Computed values

When the Sn_Si–H_i center in alpha-quartz SiO2 (charge 0, spin 1/2, about C1 symmetry, nucleus: O with 2 Si at 1.62 Å, 2.97 Å from the atom with the most spin) is calculated with PBEsol on HSE06 geometries, the isotropic part of the ¹⁷O hyperfine tensor is -50.3 MHz, the anisotropic ¹⁷O hyperfine coupling constant b (A∥ = a + 2b) is -6.73 MHz, the ¹⁷O quadrupolar coupling constant C_Q is -5.11 MHz and the spin-up minus spin-down electron count in the atom's Voronoi cell is 0.075 electrons.